First-principles data

formula & method & e$_{33}$,max [C/m²] & maximum longitudinal piezoelectric strain coefficient [pC/N] & maximum longitudinal piezoelectric voltage coefficient [mV m/N] & largest shear piezoelectric strain constant [pC/N] & d$_h$ [pC/N] & max. k_t² [%] \\
\hline
wurtzite LiBr & r2SCAN meta-GGA & 0.29 & 16.3 & 327.2 & 22.0 & 0.3 & 5.5 \\